First-principles data

initially bare β-Si3N4(10-10), then modified (added HF: 6.8 per nm²), recoil ejection of NH3 from the surface, 0.4899 eV recoil of NH<sub>3</sub> as a whole along the outward surface normal, no covalent bonds to the surface, N 0.69 Å below the highest atom, 1.32 nm² cell, 0 K, single trajectory / r²SCAN molecular dynamics (remark: may be off, as the trajectory didn't conserve energy well) / perpendicular kinetic energy E<sub>⊥</sub> of NH<sub>3</sub> at 22.3 fs 0.42 eV / perpendicular kinetic energy E<sub>⊥</sub> of NH<sub>3</sub> at 47.8 fs 0.31 eV